Q: What does r²SCAN ΔSCF on r²SCAN+rVV10 geometries give for an O atom (in C4H12NO3Si; bonded to H and O; donating an H bond to O) of the adsorbed product of the step O-SiMe2(NMe2)* + O3 → O-SiMe(NMe2)(CH2-OOOH)* (earlier: SiMe2(NMe2)2 binds at O-H and loses NMe2 as HNMe2) on α-cristobalite SiO2(101) with 4.9 Q³ silanols/nm² (coverage 0.61 per nm²) (remark: its lab check passed, but had no case like this; the product may have lower forms; less sure, as electrons probably drifted into a level that the hole pulls down)?
A: The O 1s binding energy (referenced to the vacuum level of the adsorbate-free surface, calibrated to one measured line) is 539.54 eV, the O 1s chemical shift referenced to the substrate's own O 1s line is 1.56 eV and the screening component of the substrate-referenced oxygen 1s binding-energy shift is -0.08 eV.